rock-salt MgO, Vac<sub>Mg</sub><sup>×</sup> center, Mg-rich limit, 54-atom supercell by PBE -> defect formation energy 8.11 eV
RhAl3 (P4/mmm) by WC -> ΔE<sub>f</sub> -0.49 eV/atom
PtP2SnSe6 (C2), sheet, 2 layers by HSE06@PBE -> calculated minimum direct band gap 1.393 eV
WN<sub>2</sub> (P-6m2, #187), (11-20) facet, 4.3 Å thick by r2SCAN -> work function Φ 3.72 eV
Ga<sub>3</sub>Al<sub>3</sub>N<sub>5</sub>P (P3m1, #156), C<sub>N</sub> center (site 3 of 5), 1 out of 15 by r2SCAN -> lattice parameter a 3.237 Å, cell parameter along the c axis 16.21 Å, average nearest-neighbor distance at the 4-coordinate dopant site 1.935 Å, relative variation of the volume per atom 0.138 %
SnGeTiSiO<sub>8</sub> (Imm2, #44), P<sub>O</sub> center (next to 1 Ge, 1 Si and 1 Ti), 1 out of 24 by PBEsol -> ΔE<sub>sub</sub> 6.17 eV
In2Te3 (R-3m), sheet, 2 layers by vdW-DF-cx -> work function Φ 5.28 eV
ScTaGe<sub>4</sub> (F222, #22) by MACE-MPA-0 (machine-learned potential) -> volume per atom 16.9 A^3/atom
Ga<sub>3</sub>AlAs<sub>2</sub>Bi<sub>2</sub> (Cm, #8), (010) facet, 6.5 Å thick by PBE -> mean nearest-neighbor separation 2.564 Å, slab thickness between the outermost nuclei 5.047 Å, shortest nearest-neighbor distance 2.466 Å
AuBe5-type LuCu<sub>5</sub>, Cu<sub>Lu</sub><sup>×</sup> center, 24-atom host supercell by PBE+D3 -> DOS within ~0.4 eV of E<sub>F</sub> 0.429 states/eV per atom
Si<sub>3</sub>C<sub>2</sub>Ge (C222<sub>1</sub>, #20) by PET-OMAD-S (machine-learned potential) -> volume per atom 13.2 A^3/atom
wurtzite AlN, P<sub>N</sub> center, 1 out of 18 by HSE06@PBE -> calculated largest eigenvalue gap in the neighborhood of the Fermi level 4.173 eV, calculated HOMO-LUMO gap 4.173 eV; vs measured: undoped AlN (P63mc): band gap = 5.9 eV